Calculated properties

* initially bare Cu(111), after adsorbing 27.3 F per nm², 0.66 nm² cell: r2SCAN+rVV10 (remark: a rebuilt layer, which a real surface needn't reach; from a provisional projection) average ICOHP of the intact Cu–Cu back bonds before surface modification, for a lifted surface Cu that binds 5 added F -0.92 eV, mean ICOHP of unbroken backbonds to Cu after surface modification (lifted surface Cu bound to 5 of the added F atoms) -0.04 eV